Calculated properties

formula	symmetry	case	theory	remark	²⁷Al isotropic hyperfine coupling constant [MHz]	b(²⁷Al) = (A_∥ − A_iso)/2 [MHz]
α-Al2O3	R-3c, no. 167	zirconium–gallium complex (ZrAl–GaAl), charge 0, spin 1/2, about C1 symmetry, nucleus: Al with 6 O at 1.84 to 2.01 Å, 3.5 Å from the atom with the most spin	r2SCAN on HSE06 geometries	this charge is never the stable one; the isotropic part lacks core polarization	24.6	1.39
wurtzite AlN	P63mc	Ge on Al's site next to Zr on Al's site, charge -1, spin 1/2, about Cs symmetry, nucleus: Al with 4 N at 1.88 to 1.90 Å, 5.3 Å from the atom with the most spin, mean of 2 alike	DD-PBE0 on HSE06 geometries	the isotropic part lacks core polarization	8.57	0.59